DFT results

Within r2SCAN+rVV10//rev-vdW-DF2, SiHBr<sub>3</sub> adspecies on the Si termination of tetragonal MoSi<sub>2</sub>(112) (remark: the same calculation in rev-vdW-DF2 missed its lab check on binding energies) is found to have a harmonic free energy of adsorption at 10 Pa and 200 °C of 0.76 eV, a harmonic free energy of adsorption at 10 Pa and 300 °C of 1.02 eV and a harmonic free energy of adsorption at 10 Pa and 400 °C of 1.27 eV.

gaseous SiH(NMe2)3 (name: tris(dimethylamino)silane (3DMAS)) was studied in binary-encounter-Bethe (BEB) theory on Hartree-Fock orbitals with an ωB97M-V threshold (remark: not checked against measurements), where its total electron ionization (EI) cross-section maximum equals 26.3 Å² and its position of the maximum in the electron ionisation cross-section equals 76 eV.